{"formula": "cubic Co5Hf", "sg": "F-43m", "xc": "HISS", "remark": "doubtful: the run may have ended in a false, metastable or unconverged electronic or spin state", "spin polarization P close to the Fermi level [%]": -31.37, "largest on-site spin moment [μB]": 1.843}
{"formula": "Co2Pt", "case": "film, in (001) orientation,, around 11 angstroms thick, outermost cobalt swapped out for iron", "xc": "WC", "remark": "doubtful", "spin polarization P close to the Fermi level [%]": -73.35}
{"formula": "CoPd5", "sg": "Cmmm", "case": "(100) surface, 7.6 Å film", "xc": "DFT-r2SCAN", "remark": "doubtful", "spin polarization P close to the Fermi level [%]": -41.98}
{"formula": "tetragonal Co4Ga5Rh (110) surface", "sg": "P4/mmm", "case": "6.1 Å thin film", "xc": "DFT (LDA)", "remark": "doubtful", "spin polarization P close to the Fermi level [%]": -1.36}
{"formula": "tetragonal InNi2U2", "sg": "P4/mbm", "xc": "BEEF-vdW", "remark": "doubtful: the average over energy may be far from the value at the Fermi level itself, and can even change the other way", "spin polarization P close to the Fermi level [%]": 61.60}
{"formula": "monoclinic Fe3Mn2Ni5", "sg": "P2/m", "xc": "SOGGA11", "spin polarization P close to the Fermi level [%]": 7.51, "largest on-site spin moment [μB]": 2.372}
{"formula": "rhombohedral AlCo3Sc2", "sg": "R-3m", "case": "Cd_{Al} center, 1/4 substitution", "xc": "v2-sregTM", "spin polarization P close to the Fermi level [%]": -34.01, "total spin moment m_s of the cell [μB]": 13.51, "largest on-site spin moment [μB]": 1.330}
{"formula": "FeCu8", "sg": "I4/mmm", "case": "(001) surface, 3.5 Å film", "xc": "DFT-HSE06", "remark": "not the ground state", "spin polarization P close to the Fermi level [%]": 12.01, "largest on-site spin moment [μB]": 3.526}
{"formula": "tetragonal Ge2TaTi2Zr", "sg": "P4mm", "case": "Mn_{Ti} center, 1/8 substitution", "xc": "DFT-HSE06", "spin polarization P close to the Fermi level [%]": -1.83, "total spin moment m_s of the cell [μB]": 0.439, "largest on-site spin moment [μB]": 3.798}
{"formula": "AlCu2Mn Heusler alloy (110) surface", "case": "8.3 Å thin film", "xc": "optB86b-vdW", "remark": "doubtful", "spin polarization P close to the Fermi level [%]": -20.98}
{"formula": "orthorhombic HfMoO4", "sg": "Cmmm", "case": "v_{Hf}^× center, cell size N_atoms = 24", "xc": "r²SCAN+D3(BJ)-ATM", "spin polarization P close to the Fermi level [%]": 97.13, "total spin moment m_s of the cell [μB]": 4, "largest on-site spin moment [μB]": 0.698}
{"formula": "tetragonal AsErPPd (100) surface", "sg": "P4/nmm", "case": "3.9 Å thin film", "xc": "GAM", "spin polarization P close to the Fermi level [%]": -88.23, "largest on-site spin moment [μB]": 2.224}
{"formula": "tetragonal CCr2LaSi2", "sg": "P4/mmm", "case": "Si_{Cr}^× center, cell size N_atoms = 24", "xc": "DFT-r2SCAN", "spin polarization P close to the Fermi level [%]": 10.95, "total spin moment m_s of the cell [μB]": 9.677}
{"formula": "tetragonal Mn5NiS8", "sg": "I-4m2", "case": "Zn_{Mn} center (4-fold site), 1/10 substitution", "xc": "optPBE-vdW", "remark": "doubtful: the average over energy may be far from the value at the Fermi level itself, and can even change the other way", "spin polarization P close to the Fermi level [%]": -48.87}
{"formula": "tetragonal CuFePd2 (110) surface", "sg": "P4/mmm", "case": "5.8 Å thin film", "xc": "optPBE-vdW", "remark": "doubtful", "spin polarization P close to the Fermi level [%]": -73.12}
{"formula": "cubic CoInIrSc (110) surface", "sg": "F-43m", "case": "4.4 Å thin film", "xc": "DFT-r2SCAN", "spin polarization P close to the Fermi level [%]": -49.20, "largest on-site spin moment [μB]": 1.705}
{"formula": "trigonal Ag3Co4Ir (11-20) surface", "sg": "P3m1", "case": "4.0 Å thin film", "xc": "DFT-HSE06", "remark": "doubtful", "spin polarization P close to the Fermi level [%]": 26.82}
{"formula": "triclinic CrP4Si4", "sg": "P1", "case": "Se_{P} center (site 1 of 4), 1/16 substitution", "xc": "DFT-r2SCAN", "remark": "doubtful: the average over energy may be far from the value at the Fermi level itself, and can even change the other way", "spin polarization P close to the Fermi level [%]": -91.25}
{"formula": "tetragonal Au2Pd5V", "sg": "I4/mmm", "case": "H_{i}^× center, cell size N_atoms = 32", "xc": "r²SCAN+D3(BJ)", "spin polarization P close to the Fermi level [%]": 39.12, "total spin moment m_s of the cell [μB]": 6.813, "largest on-site spin moment [μB]": 1.750}
{"formula": "cubic BCr2Pt6", "sg": "Fm-3m", "xc": "DFT-r2SCAN", "spin polarization P close to the Fermi level [%]": 64.45, "G_H [GPa]": 53.86, "E_VRH [GPa]": 149.5, "elastic stiffness c11 [GPa]": 299.7, "elastic stiffness c12 [GPa]": 183.9, "elastic stiffness c44 [GPa]": 51.35}
{"formula": "tetragonal Co2PdSc3 (110) surface", "sg": "P4/mmm", "case": "6.7 Å thin film", "xc": "DFT-r2SCAN", "spin polarization P close to the Fermi level [%]": -5.47, "largest on-site spin moment [μB]": 1.455}
{"formula": "trigonal Ba3Fe2O9Sc", "sg": "P-3m1", "xc": "DFT-r2SCAN", "remark": "doubtful", "spin polarization P close to the Fermi level [%]": 54.53}
{"formula": "orthorhombic FeNi4Pt3 (010) surface", "sg": "Immm", "case": "9.4 Å thin film", "xc": "r²SCAN+rVV10", "remark": "doubtful", "spin polarization P close to the Fermi level [%]": -73.58}
{"formula": "cubic AlCrLa6O2", "sg": "Fm-3m", "xc": "DFT-PBEsol", "spin polarization P close to the Fermi level [%]": 1.53, "G_H [GPa]": 32.93, "transverse sound velocity v_t of the polycrystalline aggregate [km/s]": 2.270, "Debye temperature derived from elastic moduli [K]": 259.6}